ZnInScN (Cmcm) / r2SCAN / formation enthalpy: -0.72 eV atom⁻¹
Si₅Ge₂CSn₂ (Cm) / MACE-MPA-0 (machine-learned potential) / formation enthalpy: 0.19 eV atom⁻¹
HgCdSe₂ (Cm) / mBEEF (remark: doubtful: it includes the strain energy of another functional's geometry) / formation enthalpy: -0.44 eV atom⁻¹
MoTi₃C₄ (R3̄m) / r2SCAN+rVV10 / formation enthalpy: -0.83 eV atom⁻¹